First-principles data

[PBEsol+DMFT] tetragonal Cr2 F2 O1 Se2 Sr2 (space group No. 139), P = 12 GPa: largest lasting moment of a d shell in the paramagnet = 3.795 μB, largest instantaneous moment of a d shell = 3.876 μB
[MACE-MPA-0 (machine-learned potential)] rhombohedral C1 Hf2 Se1 (space group No. 160): formation energy = -1.17 eV per atom
[SevenNet-l3i5 (machine-learned potential)] orthorhombic Ge1 O4 Zr1 (space group No. 65), uniaxial ε_[100] = -2.25%, ε_⊥ = 0: energy relative to the unstrained cell = 7.727 meV/atom, uniaxial stress, positive in tension = -9.758 GPa
[PBEsol] tetragonal As2 Cd1 (space group No. 98), -1.6% axial strain in the [110] direction: energy relative to the unstrained cell = 1.378 meV/atom, uniaxial stress, positive in tension = -0.999 GPa
[PBEsol] monoclinic Cl2 Hg1 Mn1 (space group No. 12), (010) biaxial strain, ε = +1.6%: magnetic moment = 0.00 μB per atom
[PBEsol+D3(BJ)] GaAl3PAs3 (space group Cm) (remark: doubtful: it includes the strain energy of another functional's geometry): formation energy = -0.36 eV per atom
[PBEsol] In3AlSb2Te6 (space group C2/m): density = 6.447 g/cm³, mean distance to the nearest neighbour = 2.977 Å, lattice constant a = 7.502 Å, lattice constant b = 13.04 Å, lattice constant c = 7.698 Å, β of the conventional cell = 109.2 °
[PBEsol] tetragonal Ge1 Si5 (space group No. 119): theoretical smallest direct gap = 0.479 eV